crystal	symmetry	case	functional	result
RuAl2	Fddd	+3.6% uniaxial strain along [010], other dimensions held	PBEsol	energy relative to the unstrained cell 16.72 meV/atom; uniaxial stress, positive in tension 10.28 GPa
Pt4Ag3Sn	I4/mmm	+2.4% biaxial strain in the (110) plane	r²SCAN	energy relative to the unstrained cell 13.61 meV/atom; mean in-plane stress, positive in tension 5.346 GPa